Simulation summary

compound, symmetry, functional, result
Pd₃CuAl₂, P4/mmm, r²SCAN, copper electric field gradient (V_zz) 0.40 ×10²¹ V/m²; EFG asymmetry parameter η at the Cu site 0.00; magnitude of the Cu quadrupole coupling constant 2.13 MHz; highest ν_NQR(Cu) 1.06 MHz; aluminum electric field gradient (V_zz) 0.04 ×10²¹ V/m²
Y3Zn2In9, Immm, r²SCAN, zinc electric field gradient (V_zz) -1.74 ×10²¹ V/m²; EFG asymmetry parameter η at the Zn site 0.73; magnitude of the Zn quadrupole coupling constant 5.14 MHz; highest ν_NQR(Zn) 1.42 MHz
RbLi₆NpO₆, R-3m, r²SCAN+U, rubidium electric field gradient (V_zz) 0.93 ×10²¹ V/m²; EFG asymmetry parameter η at the Rb site 0.14; magnitude of the Rb quadrupole coupling constant 2.99 MHz; highest ν_NQR(Rb) 1.50 MHz; lithium electric field gradient (V_zz) 0.23 ×10²¹ V/m²; EFG asymmetry parameter η at the Li site 0.17
PdPt2Zn4, I4/mmm, r²SCAN, palladium electric field gradient (V_zz) 9.93 ×10²¹ V/m²; EFG asymmetry parameter η at the Pd site 0.00; magnitude of the Pd quadrupole coupling constant 159 MHz; highest ν_NQR(Pd) 47.6 MHz; zinc electric field gradient (V_zz) 7.97 ×10²¹ V/m²; EFG asymmetry parameter η at the Zn site 0.49
PbUHfO₆, P-31c, r²SCAN, lead electric field gradient (V_zz) -2.33 ×10²¹ V/m²; EFG asymmetry parameter η at the Pb site 0.00; uranium electric field gradient (V_zz) 39.2 ×10²¹ V/m²; EFG asymmetry parameter η at the U site 0.00; hafnium electric field gradient (V_zz) 8.76 ×10²¹ V/m²; EFG asymmetry parameter η at the Hf site 0.00
Ba₂RhCuSb₂, P-6m2, r²SCAN+rVV10, copper electric field gradient (V_zz) 7.63 ×10²¹ V/m²; EFG asymmetry parameter η at the Cu site 0.00; magnitude of the Cu quadrupole coupling constant 40.6 MHz; highest ν_NQR(Cu) 20.3 MHz
RbCu2Br3, Cmcm, r²SCAN+rVV10, rubidium electric field gradient (V_zz) 2.68 ×10²¹ V/m²; EFG asymmetry parameter η at the Rb site 0.43; magnitude of the Rb quadrupole coupling constant 8.64 MHz; highest ν_NQR(Rb) 4.45 MHz; copper electric field gradient (V_zz) 2.85 ×10²¹ V/m²; EFG asymmetry parameter η at the Cu site 0.85
LaRh₂Sn₂, P4/nmm, r²SCAN, lanthanum electric field gradient (V_zz) 4.66 ×10²¹ V/m²; EFG asymmetry parameter η at the La site 0.00; magnitude of the La quadrupole coupling constant 23.2 MHz; highest ν_NQR(La) 4.98 MHz
Mg₃₀NiAlO₃₂, P4/mmm, r²SCAN+U, nickel electric field gradient (V_zz) 27.1 ×10²¹ V/m²; EFG asymmetry parameter η at the Ni site 0.00; magnitude of the Ni quadrupole coupling constant 106 MHz; highest ν_NQR(Ni) 53.2 MHz; aluminum electric field gradient (V_zz) 0.55 ×10²¹ V/m²; EFG asymmetry parameter η at the Al site 0.00
K₃Sr₃AlP₄, P6₃mc, r²SCAN+rVV10, potassium electric field gradient (V_zz) 3.18 ×10²¹ V/m²; EFG asymmetry parameter η at the K site 0.88; magnitude of the K quadrupole coupling constant 4.63 MHz; highest ν_NQR(K) 2.60 MHz; strontium electric field gradient (V_zz) -4.64 ×10²¹ V/m²; EFG asymmetry parameter η at the Sr site 0.44
Sc₃CoGa, Fmmm, r²SCAN, cobalt electric field gradient (V_zz) 0.79 ×10²¹ V/m²; EFG asymmetry parameter η at the Co site 0.57; magnitude of the Co quadrupole coupling constant 8.04 MHz; highest ν_NQR(Co) 1.66 MHz; gallium electric field gradient (V_zz) -2.75 ×10²¹ V/m²; EFG asymmetry parameter η at the Ga site 0.31
Fr₃VOF₅, I4mm, r²SCAN+U, vanadium electric field gradient (V_zz) 0.91 ×10²¹ V/m²; EFG asymmetry parameter η at the V site 0.00; magnitude of the V quadrupole coupling constant 1.14 MHz; highest ν_NQR(V) 0.244 MHz; oxygen electric field gradient (V_zz) -2.50 ×10²¹ V/m²; EFG asymmetry parameter η at the O site 0.00
ScAgGaSn, Pmmm, r²SCAN, gallium electric field gradient (V_zz) 6.71 ×10²¹ V/m²; EFG asymmetry parameter η at the Ga site 0.56; magnitude of the Ga quadrupole coupling constant 27.8 MHz; highest ν_NQR(Ga) 14.6 MHz; tin electric field gradient (V_zz) 18.3 ×10²¹ V/m²; EFG asymmetry parameter η at the Sn site 0.42
Sr₂Mn₂O₅, Cmmm, r²SCAN+U, strontium electric field gradient (V_zz) 5.30 ×10²¹ V/m²; EFG asymmetry parameter η at the Sr site 0.37; magnitude of the Sr quadrupole coupling constant 39.1 MHz; highest ν_NQR(Sr) 6.45 MHz
CuTiF₆, P-1, r²SCAN+U, copper electric field gradient (V_zz) -28.5 ×10²¹ V/m²; EFG asymmetry parameter η at the Cu site 0.10; magnitude of the Cu quadrupole coupling constant 151 MHz; highest ν_NQR(Cu) 75.8 MHz; titanium electric field gradient (V_zz) -4.63 ×10²¹ V/m²; EFG asymmetry parameter η at the Ti site 0.10
In₃Te, I4/mmm, r²SCAN+rVV10, tellurium electric field gradient (V_zz) -1.85 ×10²¹ V/m²; EFG asymmetry parameter η at the Te site 0.00
TiRuPdAl, P4mm, r²SCAN, titanium electric field gradient (V_zz) 1.56 ×10²¹ V/m²; EFG asymmetry parameter η at the Ti site 0.00; magnitude of the Ti quadrupole coupling constant 9.34 MHz; highest ν_NQR(Ti) 2.00 MHz; ruthenium electric field gradient (V_zz) -2.14 ×10²¹ V/m²; EFG asymmetry parameter η at the Ru site 0.00
C6H6MnN4S2, P21/c, r²SCAN+rVV10, manganese electric field gradient (V_zz) 4.21 ×10²¹ V/m²; EFG asymmetry parameter η at the Mn site 0.79; magnitude of the Mn quadrupole coupling constant 33.6 MHz; highest ν_NQR(Mn) 9.19 MHz
Hf2AlGe4, P-4m2, r²SCAN, hafnium electric field gradient (V_zz) -6.20 ×10²¹ V/m²; EFG asymmetry parameter η at the Hf site 0.78; magnitude of the Hf quadrupole coupling constant 505 MHz; highest ν_NQR(Hf) 101 MHz; aluminum electric field gradient (V_zz) -0.14 ×10²¹ V/m²; EFG asymmetry parameter η at the Al site 0.00
Zn₇Sb₂O₁₂, C2/c, r²SCAN, antimony electric field gradient (V_zz) -5.93 ×10²¹ V/m²; EFG asymmetry parameter η at the Sb site 0.28; magnitude of the Sb quadrupole coupling constant 77.9 MHz; highest ν_NQR(Sb) 23.0 MHz
Ba₂NH, R-3m, r²SCAN, barium electric field gradient (V_zz) 2.14 ×10²¹ V/m²; EFG asymmetry parameter η at the Ba site 0.00; magnitude of the Ba quadrupole coupling constant 12.2 MHz; highest ν_NQR(Ba) 6.09 MHz; nitrogen electric field gradient (V_zz) 0.43 ×10²¹ V/m²; EFG asymmetry parameter η at the N site 0.00
Li₂MgNpS₄, P2/m, r²SCAN, magnesium electric field gradient (V_zz) -0.185 ×10²¹ V/m²; EFG asymmetry parameter η at the Mg site 0.40; magnitude of the Mg quadrupole coupling constant 0.889 MHz; highest ν_NQR(Mg) 0.259 MHz
Ac6WO12, R-3, r²SCAN, actinium electric field gradient (V_zz) -42.2 ×10²¹ V/m²; EFG asymmetry parameter η at the Ac site 0.62; tungsten electric field gradient (V_zz) 14.1 ×10²¹ V/m²; EFG asymmetry parameter η at the W site 0.00
CuAsS₂, R-3, r²SCAN, copper electric field gradient (V_zz) 10.2 ×10²¹ V/m²; EFG asymmetry parameter η at the Cu site 0.11; magnitude of the Cu quadrupole coupling constant 54.4 MHz; highest ν_NQR(Cu) 27.2 MHz; arsenic electric field gradient (V_zz) -19.1 ×10²¹ V/m²; EFG asymmetry parameter η at the As site 0.36